Computed values

ordered Cd0.75Zn0.25Se (Pm) (+2.4% uniaxial strain along [100]) was studied in r2SCAN, where its electron effective mass m* equals 0.10 m_e.
Within PBE+D3, GeSi2N4 (Pm) (-1% biaxial strain in the (100) plane) (remark: doubtful) is found to have an electron effective mass m* of 0.57 m_e.
ordered In0.5Al0.25Ga0.25S0.25Se0.75 (P3m1) (+1.6% uniaxial strain along [1-100], other dimensions held) was studied in LDA, where its electron effective mass m* equals 0.10 m_e.
Within LAK, Pb2ZrTiO6 (P4/mmm) (at 2.5 GPa) (remark: doubtful) is found to have an electron effective mass m* of 0.86 m_e.